| compound | space group | case | method | remark | E_f [eV] |
|---|---|---|---|---|---|
| Ta5NbN3 | Cm | neutral Ta interstitial, 27-atom cell, from the pure elements | DFT-r2SCAN | - | 9.56 |
| La₃YO₆ | P3m1 | neutral oxygen vacancy (V(O)) (site 3 of 6), 30-atom supercell, referenced to the pure elements | MACE-MPA-0 (machine-learned potential) | - | 5.74 |
| yttrium orthotantalate (YTaO₄) | I4̄m2 | neutral oxygen vacancy (V(O)) (next to 2 Ta), 30-atom supercell, referenced to the pure elements | optB88-vdW | doubtful: it includes the strain energy of another functional's geometry | 6.84 |
| PdAu₃ | I4/mmm | neutral palladium vacancy (V(Pd)), Au-rich limit, 32-atom supercell | SevenNet-l3i5 (machine-learned potential) | - | 0.51 |
| ScVS₂Se₂ | P3m1 | neutral sulfur vacancy (Vac(S)) (next to 3 Sc), 24-atom supercell, referenced to the pure elements | PBE+D3(BJ) | - | 1.50 |
| aluminium trifluoride (AlF₃) | Cmcm | neutral fluorine vacancy (V(F)) (site 2 of 4), F-rich limit, 24-atom supercell | SevenNet-l3i5 (machine-learned potential) | - | 6.77 |
| AuCuSb | Pmm2 | neutral antisite gold on the copper sublattice (Au(Cu)) (12-fold site), 24-atom supercell, referenced to the pure elements | SevenNet-l3i5 (machine-learned potential) | doubtful: it relaxed to a cell whose proportions differ from the given one's by over 8% | 0.07 |
| ordered SnGe₀.₅Si₁.₅N₄ | Pm | neutral interstitial hydrogen atom (Hᵢ), 28-atom supercell, referenced to the pure elements | revPBE+D3(BJ) | doubtful: it includes the strain energy of another functional's geometry | 0.14 |
| TaSi₄C₅ | P3m1 | neutral carbon vacancy (V(C)) (site 1 of 5), 40-atom supercell, referenced to the pure elements | PET-MAD-S 1.6 (machine-learned potential) | - | 1.19 |
| WSSe | P3m1 | neutral antisite sulfur on the selenium sublattice (S(Se)) (site 4 of 4), 36-atom supercell, referenced to the pure elements | DFT (LDA) | doubtful: it includes the strain energy of another functional's geometry | -0.65 |
| Si₂GeC | P1 | neutral antisite carbon on the silicon sublattice (C(Si)) (site 4 of 6), 36-atom supercell, referenced to the pure elements | PBE+D3(BJ) | doubtful: it includes the strain energy of another functional's geometry | 3.01 |
| Sb₂Se₂Te | R3m | neutral antimony vacancy (V(Sb)) (next to 6 Se), 35-atom supercell, referenced to the pure elements | rev-vdW-DF2 | - | 1.94 |